DFT results

compound  space group  system  functional  remark  atomic volume [Å3/atom]
GeSe$_{3}$  P2$_{1}$/m, No. 11  (001) plane strained biaxially by -0.8%  rev-vdW-DF2  -  24.5
RuCo2NiPtAl5  Amm2  -  HSE  -  12.4
Sc$_{3}$Au$_{2}$Zn$_{2}$Ge$_{2}$  Cm, No. 8  -  GGA-PBEsol  -  17.5
Au7Ni2  P-31m  -1.5% uniaxial strain along [1-100]  SevenNet-l3i5 (machine-learned potential)  -  16.9
hafnium oxysulfide (HfOS)  P2$_{1}$3, No. 198  +3% axial strain in the [001] direction  GGA-PBEsol  -  15.1
Ta$_{4}$Au  Fmmm, No. 69  (001) plane strained biaxially by -0.8%  r²SCAN  -  17.8
Fe$_{2}$MnPd  Fm$\bar{3}$m, No. 225  under 20 GPa  r²SCAN  doubtful  12.1
MgGa$_{2}$SnO$_{6}$  R3, No. 146  -  GGA-PBEsol  -  10.5